[HISS] V_O near the a-HfO2/a-InGaZn4O7 interface, 1.0 Å deep in a-HfO2, measured from interface 1 (remark: one site in one model; a metastable level in HSE06; the same calculation in HSE06 missed its lab check): transition level above valence band of amorphous InGaZn4O7 (+1/0) = 3.25 eV